DD-r2SCAN gives a S-on-As substitution (S<sub>As</sub>) in GaAs (in its lowest form at each charge) a triply degenerate eigenvalue of the elastic dipole tensor (q = +1, E<sub>F</sub> = E<sub>v</sub>, > 0 for dilatation of the crystal) of -0.9 eV.